Simulation summary

Crystal & Symmetry & Functional & Density of electronic states at ε_F [per eV per atom] \\
\hline
Mn2Te2Se & R-3m & r2SCAN+rVV10 & 0.28 \\
LaNi2PN & Cmcm & r2SCAN & 0.62 \\
rhombohedral In₂Zr₅C₃ & R3̄m & r2SCAN & 0.24 \\
orthorhombic Fe₂WB₄ & Immm & r2SCAN & 0.30 \\